Formula; System; Method; Remark; Result
3C-silicon carbide; Cl on the C site (Cl_{C}), 3C polytype, charge +2, spin 1/2, about Td symmetry, nucleus: Si with 3 C at 1.82 Å and 1 Cl at 2.31 Å, with the most spin, mean of 4 alike; PBEsol on HSE06 geometries; the cell is far too small for this state; N↑ − N↓ in the atom's Voronoi cell 0.045 electrons
the gas-phase reaction SiCl2(NMe2)2 → SiCl2(NMe2) + NMe2; -; CCSD(T)//PBE0-D3(BJ); not checked against measurements; bond-breaking enthalpy at 298 K 414.9 kJ/mol